Calculated properties

Crystal & Space group & System & Functional & Result \\
\hline
Zr4N5 & I4/m, no. 87 & - & r2SCAN & calculated band gap 0.00 eV \\
Fe2Pd & P4/nmm, no. 129 & - & r2SCAN & calculated band gap 0.00 eV \\
K4HgGa12Sb4P6 (100) surface & I-43m, no. 217 & - & r2SCAN & surface energy 0.66 J/m² \\
Na2Pd3PtSe6 & P-3m1, no. 164 & - & r2SCAN+rVV10 & net moment 0.00 μB per atom \\
antimony telluroiodide & R-3, no. 148 & temperature: 600, bands: hse06, doping: 21 & r2SCAN's bands fitted to HSE06's (with spin-orbit coupling) & band gap of the bands used, in HSE06 with spin-orbit coupling, negative for an overlap 0.86 eV \\
AlAsS & P213 & - & r2SCAN+rVV10 & energy of formation -0.63 eV per atom \\
CuPtCl4 & Pbam, no. 55 & - & r2SCAN+rVV10 & bulk modulus 22 GPa \\
K4MgBi2 & R-3m, no. 166 & - & r2SCAN & net moment 0.00 μB per atom \\
Tl5VO5 & P1, no. 1 & - & DD-r2SCANH with spin-orbit coupling & calculated band gap 2.52 eV \\
HfMo2 & Fd-3m, no. 227 & - & r2SCAN & root-mean-square Fermi velocity 6.14 10⁵ m/s; plasma frequency along a 5.12 eV; plasma frequency along b 5.12 eV; plasma frequency along c 5.12 eV \\
MgZnSb4 & Pc, no. 7 & - & r2SCAN & volume 33.5 Å³ per atom \\
PaNb3O10 & P6/mmm & - & HSE06 with spin-orbit coupling where it matters, averaged at 300 K, over all directions & mean hole mass in HSE06 2.31 mₑ \\